Simulation summary

Task: estimate the r²SCAN+rVV10 result for 1T-HfTe2 (P-3m1).
Answer: volume 30.9 Å³ per atom